Simulation summary

monoclinic La4Pd3Rh (Cm, No. 8), ordered, space group Cm by PBEsol => density of states within about 0.4 eV of the Fermi level 0.681 states/eV per atom
tetragonal RuFeIr6 (P4/mmm, No. 123) by v2-sregTM => density of states within about 0.4 eV of the Fermi level 0.969 states/eV per atom, largest spin moment on one atom 2.706 μB
hexagonal TaMo3Se8 (P-6m2, No. 187), -0.8% equibiaxial strain in (0001) by LDA+SOC => density of states within about 0.4 eV of the Fermi level 0.210 states/eV per atom
B3Al4As6Sb (Imm2) by PBEsol => density of states within about 0.4 eV of the Fermi level 0.083 states/eV per atom
tetragonal Sn2CdS3 (I4/mmm, No. 139), ordered, space group I4/mmm by r²SCAN+D3(BJ) => density of states within about 0.4 eV of the Fermi level 0.061 states/eV per atom
hexagonal CaLaYCu6 (P6/mmm, No. 191) by r2SCAN => density of states within about 0.4 eV of the Fermi level 0.604 states/eV per atom
W3ZrS7Te (P3m1) by LDA => density of states within about 0.4 eV of the Fermi level 0.151 states/eV per atom
Ag3Te6BrCl2 (P1), at 6 GPa by HSE06 (remark: doubtful: the average over energy may be far from the value at the Fermi level itself, and can even change the other way) => density of states within about 0.4 eV of the Fermi level 0.155 states/eV per atom
tetragonal Ta2RuCo (P4/mmm, No. 123) by SCAN => density of states within about 0.4 eV of the Fermi level 0.620 states/eV per atom, largest spin moment on one atom 1.630 μB
orthorhombic Sb5Ga3As8 (Pmm2, No. 25) by PBEsol => density of states within about 0.4 eV of the Fermi level 0.397 states/eV per atom
trigonal TaMoSi2C4 (P3m1, No. 156), P3m1 ordered phase, 20% dissimilar pairs by HSE06 => density of states within about 0.4 eV of the Fermi level 0.275 states/eV per atom
trigonal Zr3TaSe8 (P-3m1, No. 164) by r²SCAN+rVV10 => density of states within about 0.4 eV of the Fermi level 0.258 states/eV per atom
Ni2AuIn (Pm-3m) by r2SCAN => density of states within about 0.4 eV of the Fermi level 0.586 states/eV per atom, energy relative to the Fm-3m order 38.33 meV/atom
In6N3P2As (Pmm2) by MS-PBEl => density of states within about 0.4 eV of the Fermi level 0.184 states/eV per atom
Y6As2SbBi3 (C2/m), -4.5% uniaxial strain along [100] by PBEsol => density of states within about 0.4 eV of the Fermi level 0.185 states/eV per atom, energy relative to the unstrained cell 26.07 meV/atom, uniaxial stress, positive in tension -6.767 GPa
orthorhombic Mn5Co6Al (Cmmm, No. 65) by r2SCAN => density of states within about 0.4 eV of the Fermi level 0.658 states/eV per atom, spin polarisation near the Fermi level 64.10 %, largest spin moment on one atom 2.998 μB
hexagonal TaWMo2Co12 (P-6m2, No. 187), +2% equibiaxial strain in (0001) by optPBE-vdW => density of states within about 0.4 eV of the Fermi level 0.926 states/eV per atom, spin polarisation near the Fermi level -7.46 %, largest spin moment on one atom 0.372 μB
rhombohedral CoNiCl6 (R-3m, No. 166) by BEEF-vdW (remark: doubtful: the average over energy may be far from the value at the Fermi level itself, and can even change the other way) => density of states within about 0.4 eV of the Fermi level 0.526 states/eV per atom
orthorhombic Sc6Ru3Au2 (Immm, No. 71) by HSE06 => density of states within about 0.4 eV of the Fermi level 0.391 states/eV per atom
orthorhombic AuCu5 (Pmmn, No. 59), uniaxial strain ε = -0.75% along [001] by PBEsol => density of states within about 0.4 eV of the Fermi level 0.303 states/eV per atom, energy relative to the unstrained cell 0.419 meV/atom, uniaxial stress, positive in tension -1.333 GPa
orthorhombic NbPdSi (Pnma, No. 62) by rMGGAC => density of states within about 0.4 eV of the Fermi level 0.529 states/eV per atom
Ag2SnGeSi2P6 (P1), P1 order with 50% unlike pairs by LDA => density of states within about 0.4 eV of the Fermi level 0.137 states/eV per atom
rhombohedral ZrNb3Se8 (R-3m, No. 166), +1.2% equibiaxial strain in (0001) by vdW-DF-C09 => density of states within about 0.4 eV of the Fermi level 0.569 states/eV per atom
monoclinic SrRh2SiGe (Cm, No. 8) by SG4 => density of states within about 0.4 eV of the Fermi level 0.355 states/eV per atom
tetragonal CoPt4Ge3 (I4/mmm, No. 139), in the CoPt4Cu3 lattice by HSE06 => density of states within about 0.4 eV of the Fermi level 0.462 states/eV per atom, largest spin moment on one atom 2.179 μB
trigonal TiPt3S4Se4 (P3m1, No. 156), P = 1 GPa by HSE06+D3(BJ) => density of states within about 0.4 eV of the Fermi level 0.146 states/eV per atom
tetragonal Cs2CrClBr5 (I4mm, No. 107), FM by PBEsol => density of states within about 0.4 eV of the Fermi level 0.908 states/eV per atom, spin polarisation near the Fermi level 49.04 %, largest spin moment on one atom 2.193 μB
rhombohedral Fe6C3N2 (R-3m, No. 166), in the Al6C3N2 lattice by PBEsol (remark: doubtful) => density of states within about 0.4 eV of the Fermi level 0.924 states/eV per atom, spin polarisation near the Fermi level -17.39 %, shear modulus (Hill average) 40.77 GPa, Young's modulus (Hill average) 99.98 GPa, elastic constant C11 96.56 GPa, elastic constant C12 24.24 GPa
rhombohedral Ta7Cu6 (R-3m, No. 166) by N12 => density of states within about 0.4 eV of the Fermi level 0.791 states/eV per atom
monoclinic Mg2Al2FeS6 (C2/m, No. 12) by SCAN => density of states within about 0.4 eV of the Fermi level 0.236 states/eV per atom, spin polarisation near the Fermi level -99.39 %, largest spin moment on one atom 3.488 μB
monoclinic Ca2CoAu3 (C2/m, No. 12) by PBEsol+SOC => density of states within about 0.4 eV of the Fermi level 0.876 states/eV per atom, largest spin moment on one atom 1.044 μB, largest orbital moment on one atom, in size 0.119 μB
WPt3S8 (C2/m) by SOGGA => density of states within about 0.4 eV of the Fermi level 0.261 states/eV per atom